When the aqueous cleavage of the Si-Ge bond of SiH(GeH3)F-GeH3 (a cluster model of SiGe) by OH⁻ (3 further explicit waters, etchant at 1 mol/L, associative path) is calculated with PBE0-D3(BJ)/SMD//B3LYP-D4 (remark: this method missed its lab check; the change with temperature is unreliable; rough, as its top isn't a saddle; ωB97M-V's barriers for Ge and SiGe are far above those from measured etch rates), the log10 of the Eyring rate per bond in s⁻¹ (80 °C, 1 mol/L of etchant) is 5.3.
When the aqueous cleavage of the Ge-Ge bond of GeH2(GeH3)-GeH3 (a cluster model of germanium) by water (helped by F⁻) (3 further explicit waters, etchant at 1 mol/L, direct path with no adduct) is calculated with LC-ωPBE-D3(BJ)/SMD//B3LYP-D4 (remark: this method missed its lab check; the change with temperature is unreliable; ωB97M-V's barriers for Ge and SiGe are far above those from measured etch rates), the log10 of the Eyring rate per bond in s⁻¹ (80 °C, 1 mol/L of etchant) is -12.6.
When the Si-Si bond-breaking attack of HF2⁻(aq) on the SiHF2-SiH3 cluster model of silicon (3 additional explicit water molecules, 1 M etchant, associative mechanism) is calculated with LC-ωPBE-D3(BJ)/SMD//B3LYP-D4 (remark: this method missed its lab check; the change with temperature is unreliable), the log10 of the Eyring rate per bond in s⁻¹ (80 °C, 1 mol/L of etchant) is -0.6.
When the aqueous reaction of HF with Sn(OH)3-NHSn(OH)3 (a model cluster for the oxidised surface of tin nitride) that breaks the Sn–N bond (with 3 extra explicit water molecules and 1 M etchant, route where the new group first attaches to the metal) is calculated with r2SCAN-D4/SMD//B3LYP-D4 (remark: this method missed its lab check; the change with temperature is unreliable; the metal has fewer neighbors than in many solids, so may react far more easily than its film; the metal may hold too few waters; ωB97M-V's barriers on metals are below measured ones; forms with a further bridge, which can be much lower, were left out), the log10 of the Eyring rate per bond in s⁻¹ (80 °C, 1 mol/L of etchant) is 4.4.
When Si–N bond scission by NH4⁺/HF2⁻ in water for the Si(NHSiH3)3-NH2 cluster model of silicon nitride (microsolvated by 3 additional H2O, c(preassociated etchant) = 1 mol/L, associative path) is calculated with LC-ωPBE-D3(BJ)/SMD//B3LYP-D4 (remark: this method missed its lab check; the change with temperature is unreliable; ωB97M-V's Si-N barriers are far below those from measured etch rates), the log10 of the Eyring rate per bond in s⁻¹ (80 °C, 1 mol/L of preassociated etchant) is 6.0.
We ran PBE0-D3(BJ)/SMD//B3LYP-D4 on Ge–O bond cleavage in GeH2(GeH3)–OH (germanium cluster model) by HCl in aqueous solution (microsolvated by 3 additional H2O, c(preassociated etchant) = 1 mol/L, associative path) (remark: this method missed its lab check; the change with temperature is unreliable) and found that its log10 of the Eyring rate per bond in s⁻¹ (80 °C, 1 mol/L of preassociated etchant) is 7.8.
When low-k OSG Si-O scission by 2 HF (aqueous, cluster model Si(CH3)3-OSiH3) (3 additional explicit water molecules, 1 M preassociated etchant, direct pathway without adduct formation) is calculated with r2SCAN-D4/SMD//B3LYP-D4 (remark: this method missed its lab check; the change with temperature is unreliable), the log10 of the Eyring rate per bond in s⁻¹ (80 °C, 1 mol/L of preassociated etchant) is -1.2.
When the aqueous cleavage of the Si-Si bond of SiH2(SiH3)-SiH3 (a cluster model of silicon) by HF2⁻ with NH4⁺ (3 further explicit waters, etchant at 1 mol/L, its parts already together, associative path) is calculated with r2SCAN-D4/SMD//B3LYP-D4 (remark: this method missed its lab check; the change with temperature is unreliable), the log10 of the Eyring rate per bond in s⁻¹ (80 °C, 1 mol/L of preassociated etchant) is -4.1.